CoSi2(111) without adsorbates, its outer trilayer consisting of one Co plane between two Si planes, surface Si atom (bonded to H, 3 Co and 2 Si; level with the adsorbate-free surface's top heavy atom) beside reacted trisilylamine (split into H7NSi3 (on Co and Si), H (on Co) and H (on Co and Si)), adsorption density 0.91 nm⁻²
functional: PBEsol ΔSCF on r2SCAN+rVV10 geometries
remark: its lab check passed, but had no case like this; other products may be lower
EB(Si 2p3/2) (EF = 0, calibrated to one experimental line): 99.38 eV
Si 2p3/2 core-level shift with respect to the substrate line: -0.19 eV

a-InGaZnO4, O atom (neighbours Ga at 1.85 Å (which has 4 O), In at 2.18 Å (6 O), In at 2.26 Å (6 O), In at 2.64 Å (4 O); 2.97 Å from the defect) at an O vacancy (charge +1; the missing O was bonded to 2 In and 1 Ga; nearest metals In at 1.9 Å, In at 2.0 Å, Ga at 2.6 Å, Ga at 2.7 Å and In at 3.5 Å)
functional: DFT-r2SCAN
remark: not checked against measurements; a learned potential made the glass
¹⁷O isotropic hfcc: -38.1 MHz
smallest-magnitude principal value of the ¹⁷O hyperfine tensor: -30.7 MHz
intermediate-magnitude principal component of the oxygen-17 hyperfine interaction: -30.9 MHz
¹⁷O hyperfine principal value (largest in magnitude): -52.6 MHz

the reaction CH3C(CH2)OH* → CH3C(CH)OH* + H* on Ru(10-15)
functional: RPBE//rev-vdW-DF2
activation energy from the adsorbed reactant: 0.59 eV
TS energy vs. gas-phase reactant: -0.28 eV

gas-phase dissociative ionization e⁻ + GeCl3(StBu) → GeCl2(StBu) + Cl⁺ + 2 e⁻
functional: B2GP-PLYP-D3(BJ)//ωB97X-D3(BJ)
remark: not checked against measurements
thermodynamic threshold energy at 0 K: 16.64 eV

4H-SiC, Sn replacing C, 4H, C(h) site, neutral defect, directionally averaged
functional: PBEsol (partly with r2SCAN force constants) + T-matrix and Boltzmann transport
remark: the same calculation in r2SCAN missed its lab check; from a small supercell, whose images affect the defect strongly
phononic thermal conductivity at 300 K with 1 × 10¹⁷ defects per cubic centimeter: 419 W/(m·K)
lattice thermal conductivity at 300 K for a defect concentration of 1 × 10¹⁸ cm⁻³: 383 W/(m·K)
κph (T = 300 K, n_def = 1 × 10¹⁹ cm⁻³): 288 W/(m·K)
lattice thermal conductivity at 300 K for a defect concentration of 1 × 10²⁰ cm⁻³: 137 W/(m·K)

hydroxylated monoclinic HfO2(001), with 7.6 bridging OH per nm², etch step *Hf + *OH + HF(g) → *Hf-F + H2O(g) (HF turning OH into H2O), 1.06 nm² supercell
functional: RPBE//r2SCAN+rVV10
remark: not checked against measurements
E_ads before reaction (negative = bound): -0.25 eV
reaction energy from the separated reactants to the separated products: -0.39 eV
lowest reaction energy found among the sites, separated reactants to separated products: -0.57 eV
final-state energy before desorption, relative to the separated reactants: -0.37 eV

gaseous CMe4⁺, doublet, cation of: neopentane
functional: ωB97X-D3(BJ)
ZPVE: 4.222 eV

AlMe2Cl adsorbed on bare α-Al2O3(0001), molecular adsorption, coverage 0.73 nm⁻²
functional: ωB97M-V//r2SCAN+rVV10
remark: not checked against measurements
adsorption energy relative to ½ [AlMe2Cl]2: -3.68 eV